We ran one-shot HSE06 on r2SCAN+rVV10 orbitals and geometries on a free-standing (011) film of 8 cation layers cut from polar orthorhombic (Pca21) ZrO2 (polar axis c, with 2 × (O replaced by 2 F) on each face per 38 Å² cell) (remark: not checked against measurements; it may have no barrier to the lower form; only metastable; the k-mesh can miss a band edge) and found that its electron affinity χ of the positively poled surface, referenced to the bulk conduction band minimum is 3.94 eV and its electron affinity from the bulk CBM at the negative polar surface is 5.40 eV.